First-principles data

Calculations on PtGeSe(100) (space group Pca2$_{1}$) (terminated by GeSe over Pt) with r²SCAN yield a workfunction of 4.98 eV.
Calculations on a self-trapped hole (STH) in YPSe$_{3}$S (space group P-1) with r²SCAN+rVV10 yield an energy gain upon self-trapping of 0.25 eV, a level position above the VBM of 0.81 eV and a strain energy of the distorted lattice of 0.56 eV.